[r²SCAN molecular dynamics] initially bare amorphous HfO2 surface modified by 0.8 added HF per nm², recoil ejection of HfF from the surface, kick along the outward normal to the group HfF as a whole, which has 5 Hf-O bonds to the surface and whose Hf lies 2.00 Å below the highest atom, 1.19 nm² cell at 0 K, one trajectory after a recoil of 27.29 eV, the departing fragment being the kicked atoms with any ligands that hung on them, less any that have broken away (remark: a learned potential made the glass): M_frag (atomic spheres) at 220.3 fs = 0.00 Bohr magnetons, M_frag (atomic spheres) at 245.8 fs = 0.02 Bohr magnetons, M_frag (atomic spheres) at 272.8 fs = 0.06 Bohr magnetons